First-principles data

According to SevenNet-0 (machine-learned potential), KPbP (space group P63mc) has a bulk elastic modulus of 17 GPa.